Calculated properties

| Crystal | Case | Theory | Remark | Result |
|---|---|---|---|---|
| non-crystalline In-Zn oxide of metal composition In:Zn = 1:1 | O atom (bonded to 3 In and 1 Zn at 2.01 to 2.38 Å), defect-free, quenched sample 2 | r²SCAN | such values missed their lab check; a learned potential made the glass | C_Q(¹⁷O) -3.93 MHz; quadrupolar asymmetry parameter η_Q 0.60 |
| cadmium-doped GaAs (F-43m) with a dopant concentration of 6.9×10²⁰ atoms/cm³ (3.12% of the gallium replaced) | periodic array of neutral dopants, at the undoped r2SCAN lattice, no spin-orbit coupling | LAK on r²SCAN geometries | not checked against measurements | depth of the Fermi level below the VBM 0.203 eV; depth of the Fermi level below the CBM 1.543 eV |
| gas-phase reaction Ru(vtms)(CO)4 → Ru(CO)4 + SiMe3(vinyl) | vtms: vinyltrimethylsilane | ωB97M(2)//PBE0-D3(BJ) | this method missed its lab check | bond dissociation enthalpy at 298 K 143.3 kJ/mol |
| Mo(PF3)3(ads) on Mo3Si(110) with Si termination | - | rev-vdW-DF2 | this method missed its lab check | formation energy referenced to solid Mo and gas-phase HF, PH3 and H2 -7.48 eV |